Task: estimate the PBEsol ΔSCF on r²SCAN+rVV10 geometries result for a Mo atom (in a molecule with no bond to the surface; bonded to 4 N) of intact adsorbed Mo(NtBu)2(NMe2)2 on TMS-functionalized α-cristobalite SiO2(101) with 2.4 O-TMS and 2.4 OH per nm² (θ = 0.61 nm⁻²) (remark: its lab check passed, but had no case like this; one of several forms of this termination; its calibration, in a metal, may not carry over; less sure for a transition metal in a compound).
Answer: BE(Mo 3d5/2) relative to E_vac of the surface prior to adsorption (single-line experimental calibration) 234.18 eV

Task: estimate the PBEsol ΔSCF on r²SCAN+rVV10 geometries result for a Mo atom (in F4Mo; bonded to 4 F, and to Ta of the surface) of reacted MoF6 (split into F4Mo (on Ta) and 2 × F (on Ta)) on bare θ-TaN(0001), ending in Ta (θ = 1.12 nm⁻²) (remark: its lab check passed, but had no case like this; the surface is metastable, as it has a lower form; its calibration, in a metal, may not carry over; other products may be lower; less sure for a transition metal in a compound).
Answer: EB(Mo 3d5/2) (EF = 0, calibrated to one experimental line) 229.06 eV